1. Lu2CN2O2 in P6_3/mmc: GGA-PBEsol hole effective mass (harmonic mean over directions) 2.356 m_0
2. diiron silicide in P-62m, at 6 GPa: PBEsol+DMFT maximum dynamically screened moment of a d shell in the paramagnetic state 0.992 Bohr magnetons, max. d-shell μ_inst 1.943 Bohr magnetons, quasi-particle mass in units of the bare band mass 2.150
3. RuRh4Ni in Amm2: SevenNet-l3i5 (machine-learned potential) cell volume per atom 13.8 A^3/atom
4. Yb4SiSe3 in Pmmm: SG4 mean density of states in a window of roughly ±0.4 eV centred on E_F 0.552 states/eV per atom
5. Pt2AgCu2In in P3m1: SevenNet-0 (machine-learned potential) enthalpy of formation -0.10 eV/atom
6. wurtz-stannite copper zinc silicon sulfide, +1.5% uniaxial strain along [001]: mBJ theoretical energy band gap 2.08 eV; vs lab value: unstrained Cu2ZnSiS4 (orthorhombic, wurtzite-derived, Pmn21): band gap = 3.25 eV
7. Ba2NiAg3Si2 in P3m1: r2SCAN meta-GGA mean density of states in a window of roughly ±0.2 eV centred on E_F 0.421 states/eV per atom, modulus of rigidity (Hill average) 22.15 GPa, Hill-averaged Young's modulus 58.83 GPa, C11 107.6 GPa, C12 50.94 GPa, C13 28.81 GPa
8. ScCuHfSe4 in Imma: HSE06 hybrid DFT theoretical energy band gap 0.60 eV
9. VPt2S2Se4 in P-3m1, spins ferromagnetic: rev-vdW-DF2 cell volume per atom 19.9 A^3/atom
10. TiZrO4 in C2/m, -3% uniaxial strain along [001]: GGA-PBEsol (remark: doubtful) CBM effective mass 3.85 m_0
11. Fe3Al5 in P4/mmm: r2SCAN meta-GGA C44 157.6 GPa, ν_VRH 0.212, polycrystalline longitudinal sound velocity 7.998 km s⁻¹, v_t (polycrystal) 4.836 km s⁻¹, θ_D^el 691.2 K
12. Nb2MoWPt2Al10 in Fmm2, at 10 GPa: WC mean density of states in a window of roughly ±0.4 eV centred on E_F 0.426 states/eV per atom
13. AuPd2Sn2 in Pmma: TM (remark: doubtful: it includes the strain energy of another functional's geometry) enthalpy of formation -0.47 eV/atom
14. UAsTe in P4/nmm, +4.5% biaxial strain in the (001) plane, other dimensions held: MS0 mean density of states in a window of roughly ±0.2 eV centred on E_F 1.018 states/eV per atom, spin polarization near the Fermi level 83.31 %, largest atomic spin magnetic moment 2.427 Bohr magnetons, energy relative to the unstrained structure 44.79 meV atom⁻¹, half-trace of the in-plane stress tensor (compression negative) 6.040 GPa; vs lab value: unstrained UAsTe (I4/mmm): ordered moment = 1.29 μB (for U, neutron diffraction)
15. Pd2CuIn in P4/mmm: DFT-LDA mean density of states in a window of roughly ±0.2 eV centred on E_F 0.200 states/eV per atom, mean Fermi speed 6.468 10⁵ m/s
16. Sr2IrPtSi2 in P-4m2: DFT-LDA mean density of states in a window of roughly ±0.2 eV centred on E_F 0.335 states/eV per atom
17. KrF2 in P42/mnm, at 4 GPa: HSEsol+SOC (remark: doubtful: it includes the strain energy of another functional's geometry) enthalpy relative to the I4/mmm phase 34.73 meV atom⁻¹
18. ordered Cd0.5Zn0.5Te in Amm2: GGA-PBEsol mean density of states in a window of roughly ±0.2 eV centred on E_F 0.282 states/eV per atom, mean Fermi speed 6.014 10⁵ m/s
19. C18H10Br2N2O4 in P21/c: HSE06+D3(BJ) theoretical direct gap E_g,dir 2.405 eV
20. Mo3C2 in P4/mbm: GGA-PBEsol cell volume per atom 10.8 A^3/atom
21. GaAl3P2As2 in Amm2: HISS theoretical direct gap E_g,dir 2.444 eV
22. MnGa2BiO8 in Cmmm, on the lattice of MnGa2SbO8: r2SCAN meta-GGA magnetic moment per atom 0.17 μB/atom
23. NiCuAl2 in Imm2: GGA-PBEsol cell volume per atom 12.7 A^3/atom
24. sodium selenate in Cmcm: MACE-MPA-0 (machine-learned potential) enthalpy of formation -1.49 eV/atom; vs lab value: Na2SeO4 (orthorhombic, Fddd): formation enthalpy = -1080 kJ/mol (298 K)